Computed values

1. MoSi2-type Au$_2$Al, ε_[110] = -0.8%, uniaxial: HSE06 average volume per atom 16.4 A^3/atom